Calculated properties

PBEsol predicts that the (001) facet of orthorhombic DyGaPt (Pnma, No. 62) (d_slab = 3.8 Å) has a magnetic moment of 1.54 μB per atom.
PBEsol+DMFT predicts that Zn on the Ni site in cubic AlNiPdRh (F-43m, No. 216) (substituted fraction x = 1/8) has a largest lasting moment of a d shell in the paramagnet of 0.737 μB and a largest instantaneous moment of a d shell of 1.131 μB.
LDA gives a (101) film of PtTe (about 14 Å thick) a work function of 5.05 eV.
PBEsol predicts that triclinic Cr9Li2Si16 (P1, No. 1) (near pair) (remark: doubtful) has an interaction energy of the pair (negative for attraction) of 0.441 eV.
As measured, undoped In2S3 (β, I41/amd) has a band gap of 2.0 eV. HSE06 gives a neutral S vacancy (site 1 of 2) in In2S3 (Fddd) (40-atom cell) a calculated widest gap near the Fermi level of 1.613 eV and a calculated gap between filled and empty levels of 0.000 eV.
r²SCAN+D3(BJ) gives a neutral interstitial H atom in trigonal Bi2NTi6 (P-3m1, No. 164) (supercell size: 27 atoms, reference: pure elements) a formation energy of -0.87 eV.
PBEsol predicts that the (100) facet of tetragonal AlInSr6 (I4/mmm, No. 139) (d_slab = 14.3 Å) has a calculated band gap of 0.00 eV.
HSE06 predicts that a neutral N monovacancy (site 2 of 3) in hexagonal Hf2MoN3 (P-6m2, No. 187) (supercell size: 48 atoms, reference: pure elements) (remark: doubtful: it includes the strain energy of another functional's geometry) has a formation energy of 0.61 eV.